Simulation summary

CdNb₄C₂As in P-6m2 / PET-OMAD-S (machine-learned potential) / lowest zone-center optical phonon frequency (negative if imaginary) 63.89 cm-1
CSe2 in P42/mnm, at 6 GPa / optB88-vdW / lowest zone-center optical phonon frequency (negative if imaginary) 61.40 cm-1
ScInPbCl6 in P312 / DFT (r2SCAN) / lowest zone-center optical phonon frequency (negative if imaginary) -30.28 cm-1
Al₈Cu₄Zr in I4/mmm / DFT-PBEsol / lowest zone-center optical phonon frequency (negative if imaginary) 84.52 cm-1